First-principles data

V5Al2H2 (C2/m) was studied in r²SCAN, where its mean Bader basin volume (V) equals 12.9 Å³, its mean Bader basin volume (Al) equals 15.2 Å³ and its mean Bader basin volume (H) equals 4.5 Å³.

Na3Ba2NpO6 (C2/m) was studied in r²SCAN+U, where its mean Bader basin volume (Na) equals 9.5 Å³, its mean Bader basin volume (Ba) equals 25.3 Å³, its mean Bader basin volume (Np) equals 15.2 Å³ and its mean Bader basin volume (O) equals 18.4 Å³.